Zn4ZrSnSiGeN8 [P1]
functional: PBE
effective mass of electrons: 0.25 m_e

HfBr4 [P2/c, monoclinic]
functional: SCAN
effective mass of electrons: 2.52 m_e

Zr3S4Se2 [C2/m, monoclinic], isolated sheet, 1 monolayer
functional: PBE+D3(BJ)
remark: doubtful
effective mass of electrons: 0.44 m_e

delta-GaSe [P63mc, hexagonal], isolated sheet, 1 monolayer
functional: GLLB-SC
effective mass of electrons: 0.18 m_e

ZrSnGeSiO8 [I-4, tetragonal]
functional: PBEsol
effective mass of electrons: 0.37 m_e

MoTe4Br [P-1]
functional: PBE+D3(BJ)
remark: doubtful
effective mass of electrons: 0.40 m_e

Si3As3N [P63/m, hexagonal]
functional: revTPSS
effective mass of electrons: 0.29 m_e

Ag2AlF5 [P4/mmm, tetragonal]
functional: PBEsol
effective mass of electrons: 0.48 m_e

ordered AlAs0.5Sb0.5 [Pmn21, orthorhombic]
functional: PW91
effective mass of electrons: 0.40 m_e

K5NaAu2O2 [I4/mmm]
functional: r2SCAN
effective mass of electrons: 0.38 m_e

Sn2PtS3Se3 [Cm, monoclinic], isolated sheet, 2-layer-thick film
functional: r2SCAN+rVV10
remark: doubtful
effective mass of electrons: 1.80 m_e

AlCl3 [Pm-3m, cubic]
functional: PBEsol
effective mass of electrons: 0.21 m_e